First-principles data

LAK ΔSCF on r2SCAN geometries run on amorphous gallium-zinc oxide (1:1 Ga:Zn), O atom (neighbours Ga at 1.82 Å (which has 4 O), Ga at 1.94 Å (3 O), Ga at 1.96 Å (5 O); 2.8 Å from the defect) at an O vacancy (charge 0; the missing O was bonded to 3 Ga; nearest metals Ga at 1.5 Å, Ga at 1.7 Å, Ga at 2.7 Å, Zn at 3.1 Å and Zn at 3.2 Å) (remark: not checked against measurements; a learned potential made the glass) finished: ΔBE(O 1s) relative to the O mean in the defect-free film = 0.15 eV
LAK ΔSCF on r2SCAN geometries run on a-In–Ga–Zn–O with cation ratio In:Ga:Zn = 1:1:4, O atom (neighbours Ga at 1.82 Å (which has 4 O), Zn at 1.92 Å (4 O), In at 2.19 Å (6 O)), quenched sample no. 2, free of defects (remark: not checked against measurements; a learned potential made the glass) finished: ΔBE(O 1s) relative to the O mean in the defect-free film = 0.00 eV
PBEsol ΔSCF on HSE06 geometries run on a-SiO₂/a-InGaZnO₄ stack (model 2), O atom (bonded to 2 Si at 1.60 to 1.62 Å with an angle of 159°; 2.1 Å from the defect's centre; 2.5 Å into the amorphous SiO2 from the interface) at an O vacancy (charge 0; 0.4 Å into the amorphous SiO2 from the interface) in a stack (remark: atoms' shifts narrowly missed their lab check; one small model of the interface; includes a wider rearrangement of the stack) finished: O 1s core-level shift relative to the same atom in the defect-free structure = -0.65 eV, O 1s core-level shift in the initial-state approximation, with respect to the same atom in the absence of the defect = -0.45 eV, final-state relaxation contribution to the O 1s BE shift vs. the same atom with no defect = -0.20 eV
r2SCAN ΔSCF on r2SCAN+rVV10 geometries run on surface-hydroxylated m-HfO₂(1̄11) (2.3 OH_t and 2.3 OH_br per nm²), O atom (bonded to Mo) of intact adsorbed MoOCl4, coverage 0.76 × 10¹⁴ cm⁻² (remark: not checked against measurements; partly dissociated, with a bond stretched by over 18%; a bond of the surface opens; less sure, as electrons probably drifted into a level that the hole pulls down) finished: chemical shift ΔEb of the oxygen 1s binding energy relative to oxygen bonded to molybdenum in MoOCl₄ vapour = -2.38 eV, final-state contribution to the O 1s core-level shift relative to O bonded to Mo in gas-phase MoOCl₄ = -1.41 eV